- UPt$_{3}$ (0001) surface [P6$_{3}$/mmc], 5.0 Å thin film: mBEEF (remark: doubtful: it includes the strain energy of another functional's geometry) surface energy 1.28 J m-2